Task: estimate the GGA-PBEsol result for ordered Ge1.75Si1.25C (space group P1, #1).
Answer: density of states within about 0.4 eV of the Fermi level 0.188 states/eV per atom